First-principles data

Q: What does WC give for the (11-20) facet of Hf<sub>3</sub>N (space group #167) (11.0 Å thick)?
A: The calculated band gap is 0.00 eV.

Task: estimate the rev-vdW-DF2 result for TaNb<sub>7</sub>AsP<sub>7</sub> (space group #3).
Answer: density of states within about 0.4 eV of the Fermi level 0.279 states/eV per atom

Q: What does DFT (PBEsol) give for hexagonal C₂Fe₃Ho (space group P6/mmm, No. 191)?
A: The density of states within about 0.4 eV of the Fermi level is 1.404 states/eV per atom, the spin polarisation near the Fermi level is -59.62 % and the largest spin moment on one atom is 3.662 μB.

Task: estimate the PBEsol+DMFT result for a neutral La vacancy in LaMnRuP2 (space group I-4m2) (25-atom cell).
Answer: largest lasting moment of a d shell in the paramagnet 0.741 μB and largest instantaneous moment of a d shell 2.080 μB

Q: What does vdW-DF-C09 give for BaTa3NbO6 (space group Pmmm)?
A: The density of states within about 0.4 eV of the Fermi level is 0.229 states/eV per atom.

Q: What does WC give for the (001) surface of Rh2Ni3 (space group Immm) (12.8 Å film)?
A: The net magnetic moment is 0.65 μB per atom.

Task: estimate the DFT (PBEsol) result for a slab model of the (110) surface of LaYInGa (slab thickness of about 8 Å).
Answer: work function 3.46 eV

Q: What does DFT (PBEsol) give for Y<sub>3</sub>RhAg<sub>2</sub>Ga<sub>3</sub> (space group #189)?
A: The bulk modulus is 91 GPa.